Simulation summary

* InGaZnO₄ (P2/m, #10), vacancy–tin defect pair (VO–SnIn), ordered cations, In site: 6 O, ⟨d⟩ = 2.19 Å, O site: 1 Ga + 3 In, ⟨d⟩ = 2.15 Å, M = 0 μB (q = +3) and 1 μB (q = +2), metastable state for q = +2: hybrid DFT (HSE06) (remark: one charge is never the lowest (negative U); the pair isn't bound at some charges; such energies were too low in their lab check) vertical photoionization energy (electron release from charge +2) 1.68 eV, vertical emission energy if radiative (hole capture at charge +2) 1.34 eV